Calculations on W₂O₂I₇Br (P1) with DFT-LDA (remark: doubtful: it includes the strain energy of another functional's geometry) yield an energy of mixing from WOBr4 and WOI4 in the I4 structure of 0.721 meV/atom.